Computed values

Q: What does SCAN give for orthorhombic Ti₃SiO₈ (space group Immm) (remark: doubtful: it includes the strain energy of another functional's geometry)?
A: The energy relative to the composition-weighted average of TiO₂ and SiO₂ in their P42/mnm forms is 48.17 meV per atom.

Q: What does MACE-MPA-0 (machine-learned potential) give for tetragonal TiSiO₄ (space group I4₁md) (remark: doubtful: the cell and its end members may not have kept one structure)?
A: The energy relative to the composition-weighted average of TiO₂ and SiO₂ in their P42/mnm forms is 56.53 meV per atom.